We ran HSE06 ΔSCF on r2SCAN geometries on an In atom (with a share of the trapped electrons; neighbours O at 2.19, 2.31, 2.32 and 2.33 Å; nearest metal In at 2.95 Å; 4.58 Å from the defect) at interstitial H (charge -1; as a hydroxyl; nearest metals In at 2.5 Å, Zn at 2.6 Å, In at 2.6 Å, Ga at 2.8 Å and Zn at 2.8 Å) in a-InGaZnO₄ (cooling rate 3 K/ps) (remark: not checked against measurements; a learned potential made the glass; it may ionize in a larger cell; metals trap two of the electrons, and in HSE06 such forms are almost never as stable as charge +1; without the cell's charged background, about 0.2 eV higher per unit of positive charge) and found that its In 3d XPS binding energy shift vs. the mean over In atoms in the defect-free film is -0.37 eV.